intermediate of the gas-phase ligand exchange TaCp(CO)4 + AlCl3 → TaCl(CO)4 + AlCpCl2, S = 0, new bonds formed and old bonds not yet broken / ωB97X-D3(BJ) / scissile Ta–C bond distance: 2.70 angstrom / Mayer bond order of the Ta–C bond broken in the reaction: 0.48 / scissile Al–Cl bond distance: 2.19 angstrom / Mayer bond order of the Al–Cl bond broken in the reaction: 0.88 / distance between the Ta and Cl atoms that become bonded in the reaction: 2.60 angstrom / Mayer bond order of the Ta–Cl bond formed in the reaction: 0.41